Computed values

r2SCAN+rVV10 gives the band of the antisymmetric deformation of CH3 bonded to Si (6 modes per cell) at the reacting site before the step O-SiMe3* + GaMe3 → O-GaMe2* + SiMe4 (earlier: SiMe3(NMe2) binds at O-H and loses NMe2 as HNMe2) on α-cristobalite SiO2(101) with a single-silanol density of 4.9 nm⁻² (1.6 nm² per periodic cell) (remark: such values missed their lab check in r2SCAN+rVV10) a harmonic wavenumber of the band's lowest mode of 1434 cm-1, a harmonic wavenumber of the band's highest mode of 1465 cm-1, a harmonic wavenumber (as seen by a field normal to the surface) of 1460 cm-1 and a harmonic wavenumber (as seen by a field parallel to the surface) of 1449 cm-1.